DFT results

crystal & space group & case & method & remark & result \\
\hline
CaCu$_3$O$_4$ & Cmmm & uniaxial strain ε = -0.5% along [010] & DFT (PBEsol) & - & DOS within ~0.2 eV of E$_F$ 0.322 states/eV per atom; degree of spin polarisation around E$_F$ -0.20 %; maximum spin magnetic moment on a single atom 0.139 μ_B \\
GeSe2 & I-42d & at 6 GPa & DFT (r2SCAN) & - & atomic volume 23 Å³/atom \\
Co$_2$Ir & Fd$\bar{3}$m & - & DFT (PBEsol) & - & atomic volume 12 Å³/atom \\
HfS$_4$Se$_4$Ti$_2$Zr & C2/m & at 4 GPa & r²SCAN+D3(BJ) & - & atomic volume 20 Å³/atom \\
Ge$_2$O$_8$SiSn & Cmmm & +1.6% strain along [010], no Poisson relaxation & mBJ & - & hole effective mass (harmonic mean over directions) 1.832 m_0 \\
Se$_8$Te$_2$Zr$_5$ & P3m1 & biaxially strained by -3% in the (0001) plane & hybrid DFT (HSE06) & - & calculated electronic band gap 0.0 eV \\
Be$_3$HgS$_3$Se & Pmm2 & - & PET-OMat-S (machine-learned potential) & - & formation energy -0.7 eV atom⁻¹ \\
SrTl2Se2O8 & R-3m & - & SevenNet-0 (machine-learned potential) & without LO-TO splitting & maximum zone-center phonon frequency (no LO-TO splitting) 831 cm^-1 \\
B$_2$GaIn$_4$N$_7$ & Imm2 & - & DFT (r2SCAN) & - & theoretical density 6.531 g/cm3; mean nearest-neighbor separation 1.859 Å; length of lattice vector a 3.199 Å; b-axis lattice constant 22.95 Å; unit cell dimension c 4.492 Å; average N-site bond length (first coordination sphere) 1.936 Å \\
Ni$_3$Pd$_3$Sn$_2$ & P2$_1$/m & +1.5% shear, axes [001] and [010] & SG4 & - & DOS within ~0.4 eV of E$_F$ 0.696 states/eV per atom; energy relative to the unstrained structure 0.657 meV atom⁻¹; τ 0.980 GPa \\
As$_4$Cd$_3$Cu$_2$Mg$_2$ & P$\bar{3}$m1 & - & DFT (r2SCAN) & - & atomic volume 20 Å³/atom \\
MgHg3Se4 & Pmm2 & - & SevenNet-l3i5 (machine-learned potential) & - & energy per atom referenced to the I$\bar{4}$2m atomic arrangement -4.154 meV atom⁻¹ \\
C2Cl3N & Cmc21 & at 3 GPa & HISS & - & calculated lowest direct bandgap 6.822 eV; hole effective mass (harmonic mean over directions) 1.726 m_0 \\
PbSnSe2 & P-1 & - & DFT (LDA) & - & electron effective mass m* 0.24 m_0 \\
F$_4$In$_2$Pb & I4/mmm & - & r²SCAN+rVV10 & - & energy at which optical absorption first reaches 10 per micrometre 2.252 eV; reflectivity R(λ = 589 nm) 30.10 %; n(589 nm) 3.429; optical constant k at λ = 589 nm 0.082; n(193 nm) 1.446; optical constant k at λ = 193 nm 0.698 \\
InGaAlSb3 & Cm & - & hybrid DFT (HSE06) & - & DOS within ~0.4 eV of E$_F$ 0.365 states/eV per atom \\